Computed values

Within DD-RSH-CAM, MgHgSn2P4 (space group I-4) (+0.8% axial strain in the [001] direction) is found to have a computed energy band gap of 1.27 eV.
Hf4Nb4ZnIn (space group Cmmm) was studied in optB86b-vdW, where its volume per atom equals 19.4 Å³/atom.